Computed values

Formula & Space group & Case & Functional & Calculated band-gap energy [eV] \\
\hline
MoGeSi & I4mm, #107 & ε$_{biax}$ = +1% in the (001) plane & GGA-PBEsol & 0.00 \\